Simulation summary

ordered PtSi1.25Ge0.75 (space group P-43m) by hybrid DFT (HSE06) => bulk modulus B0 154 GPa
WRu2Ir (space group Ama2) by MACE-MPA-0 (machine-learned potential) => bulk modulus B0 387 GPa
Hg4SSe2Te (space group Cmmm) by DFT (PBEsol) => bulk modulus B0 71 GPa
Cu2ZnSiSe2Te2 (space group Fmm2) by DFT (LDA) => bulk modulus B0 69 GPa
Sc3Co2Ga (space group P4/mmm) by hybrid DFT (HSE06) => bulk modulus B0 88 GPa
ordered Zr0.25Ti0.75S2 (space group P1) by DFT (PBEsol) => bulk modulus B0 79 GPa
SnPtS2Se2 (space group Imm2) by DFT (PBEsol) => bulk modulus B0 40 GPa
Ti3Pd (space group Pm-3n) by DFT (r2SCAN) => bulk modulus B0 147 GPa
BeZn2CdTe4 (space group P-42m) by DFT (PBEsol) => bulk modulus B0 50 GPa
WVSiN (space group Pmm2) by DFT (PBEsol) => bulk modulus B0 252 GPa
Sr4H5F3 (space group P-43m) by PET-OMAD-S (machine-learned potential) => bulk modulus B0 48 GPa
AgS2 (space group Pa-3) by DFT (r2SCAN) => bulk modulus B0 66 GPa
MgRuNiAl (space group F-43m) by hybrid DFT (HSE06) => bulk modulus B0 158 GPa
Mg2La3Ag (space group P4/mmm) by DFT (PBEsol) => bulk modulus B0 42 GPa
B2CTe (space group I-42d) by DFT (PBEsol) => bulk modulus B0 174 GPa
SrIrAs (space group P63/mmc) by DFT (PBEsol) => bulk modulus B0 90 GPa